RPBE ΔSCF on r2SCAN+rVV10 geometries run on bare cubic TaN(100), distorted, surface Ta atom (bonded to 5 N, and to O of the adsorbate; 0.7 Å below the adsorbate-free surface's top heavy atom; one of 2 alike) beside intact adsorbed Mo(CO)6, coverage 0.65 per nm² (remark: its lab check passed, but had no case like this; the thin slab distorts; the surface is metastable, as it has a lower form; the slab is probably too thin, so it may be 0.4 eV off) finished: Ta 4f7/2 BE shift from the substrate signal = 0.04 eV